{"compound": "RhZn", "space_group": "Pm-3m", "system": "(110) surface, 6.3 Å film", "method": "BLYP", "work function Φ [eV]": 4.3}
{"compound": "Cu4 Ru1 Y5 (110) surface", "space_group": "No. 123", "system": "9.6 Å slab", "method": "SOGGA", "work function Φ [eV]": 3.3}
{"compound": "Ta1 Zn8 (100) surface", "space_group": "No. 139", "system": "16.3 Å slab", "method": "HSE06", "work function Φ [eV]": 4.2}
{"compound": "Ag1 Au5 Sc6 (010) surface", "space_group": "No. 65", "system": "7.2 Å slab", "method": "r2SCAN+SOC", "work function Φ [eV]": 3.6}
{"compound": "Nb1 Rh1 Ta1 Ti1 (110) surface", "space_group": "No. 99", "system": "9.0 Å slab", "method": "PBEsol", "work function Φ [eV]": 4.4}
{"compound": "Ag5 Au6 Cu1 (001) surface", "space_group": "No. 71", "system": "18.2 Å slab", "method": "r2SCAN+rVV10", "work function Φ [eV]": 4.7}
{"compound": "Nb1 Ta1 W2 (110) surface", "space_group": "No. 123", "system": "9.1 Å slab", "method": "PBEsol", "work function Φ [eV]": 4.8}
{"compound": "Ag1 Ni2 Si1", "system": "(110) thin film, approximately 8 Å thick, indexed in the unit cell of the ordered structure", "method": "r2SCAN", "work function Φ [eV]": 4.5}
{"compound": "O1 Zr2 (001) surface", "space_group": "No. 58", "system": "9.6 Å slab", "method": "HSE06", "work function Φ [eV]": 3.1}
{"compound": "C1 Hf2 N1 Zr2 (100) surface", "space_group": "No. 65", "system": "7.5 Å slab", "method": "r2SCAN+SOC", "work function Φ [eV]": 3.5}
{"compound": "Li1 Ni2 Si1 (110) surface", "space_group": "No. 225", "system": "5.8 Å slab", "method": "r2SCAN", "work function Φ [eV]": 4.0}
{"compound": "Co2 Ni3 Pt4 (100) surface", "space_group": "No. 12", "system": "12.2 Å slab", "method": "HSE06", "work function Φ [eV]": 4.7}